First-principles data

Crystal; Space group; Case; Theory; Computed band gap [eV]; experiment
Pd2Sn; P-62m, no. 189; (10-10) face, 6.4 Å film; r2SCAN+SOC; 0.00; bulk Pd2Sn (C37, Pnma): band gap = 0 eV (a metal, no gap)
BaMgBiH; P4/nmm, no. 129; (100) face, 4.7 Å film; DFT-r2SCAN; 1.50; -
BaCaGa; P4/nmm; -; rVV10; 0.00; -
K2PbSSe; P21/m; (010) surface, 10.8 Å film; MVS; 2.08; -
CrPd3Cu3; -; slab cut parallel to the (0001) plane, about 11 Å thick (on the ordered crystal's own axes), with Mn for the outermost Cr; DFT-HSE06; 0.00; -
VPd2NiGe2; P21/m, no. 11; -; optPBE-vdW; 0.00; -
Pd5Ni; P4/mmm, no. 123; (110) face, 5.8 Å film; DFT (LDA); 0.00; -
AgZn2BO4; I-42m, no. 121; (100) face, 4.7 Å film; DFT-HSE06; 2.55; -
V3Ru5; Pbam, no. 55; (100) face, 10.4 Å film; DFT-PBEsol; 0.00; -
Sc2Ag2Al; Cmmm, no. 65; -; r2SCAN-L; 0.00; -
Sn3Si3Ge8; Cm, no. 8; -; DFT-HSE06; 0.41; -
CsZnBr3; C2/m; (001) surface, 5.8 Å film; DFT-HSE06; 5.49; -
RhTeBr; C2/m; sheet, 3 layers; HSE06+D3; 1.68; -
Ti5Co; P63/mmc, no. 194; -; BEEF-vdW; 0.00; -
Pt4Ag; R-3m, no. 166; (10-11) face, 9.5 Å film; DFT-HSE06; 0.00; -
In2Sb4Se4Te5; Cm, no. 8; 2D form, 2 layers; r2SCAN+D3(BJ); 0.45; -
SrNi4P2; -; (001) film, about 9 Å thick (on the ordered crystal's own axes), with Ba for the outermost Sr; DFT-PBEsol; 0.00; -
Zr6VGa2; P-62m, no. 189; (10-10) face, 6.5 Å film; DFT-r2SCAN; 0.00; -
Ba2CrO3F; P4/nmm; (100) surface, 3.9 Å film; DFT-HSE06; 2.51; -
ScPd6Ga2; C2/m, no. 12; (100) face, 7.6 Å film; HISS; 0.00; -
Ni3PtAg5; Imm2, no. 44; -; DFT-HSE06; 0.00; -
Pd4CuSn; C2/m, no. 12; -; DFT-r2SCAN; 0.00; -
YScIn2N4; P4mm, no. 99; (110) face, 4.7 Å film; HSE12s; 1.51; -
Cu2ZnGa2Se3S2; Cm; -; AM05; 0.42; -